Calculated properties

Crystal & Symmetry & System & Theory & Remark & Heat of formation [eV per atom] & experiment \\
\hline
Li2MgSnTe4 & I-4, tetragonal & - & PBEsol & - & -0.6 & - \\
In2Ga5As7 & R3m, rhombohedral & - & AM05 & doubtful: it includes the strain energy of another functional's geometry & -0.3 & - \\
PdCrSe4 & P2/m, monoclinic & spin-polarized, FM & LDA & doubtful: it includes the strain energy of another functional's geometry & -0.3 & - \\
Ca2OS & I-42d, tetragonal & - & r²SCAN & - & -2.6 & - \\
pyrite-type plumbic oxide & - & - & GAM & - & -0.6 & PbO2 (tetragonal, P42/mnm): formation enthalpy = -277.4 kJ/mol (298 K) \\
NaBa2O6Br & Fm-3m & - & WC & doubtful: it includes the strain energy of another functional's geometry & -1.5 & - \\
WNiCoCu & F-43m, cubic & - & PBEsol & - & 0.1 & - \\
Sc4O & Cmce, orthorhombic & - & r²SCAN & - & -1.3 & - \\
Y4Ag2ZnGa & R-3m & - & PBEsol & - & -0.4 & - \\
dichromium phosphide (Cr2P) & Fm-3m, cubic & - & PBEsol & - & -0.1 & - \\
ZrNbV2N4 & P4/mmm, tetragonal & - & SCAN & doubtful: it includes the strain energy of another functional's geometry & -1.4 & - \\
MgZn3S2Se2 & Cmm2, orthorhombic & - & MACE-MPA-0 (machine-learned potential) & - & -0.9 & - \\
Y2CS & R-3m, rhombohedral & - & RPA@r2SCAN & - & -1.6 & - \\
PbHfS3 & Pm-3m & - & RPA@r2SCAN & - & -1.2 & - \\
Ta3NbW2Ru2 & Pmm2 & - & optB88-vdW & doubtful: it includes the strain energy of another functional's geometry & -0.3 & - \\
Mg4Hf4Cu3AgCd4 & P-43m, cubic & - & optB88-vdW & doubtful: it includes the strain energy of another functional's geometry & 0.0 & - \\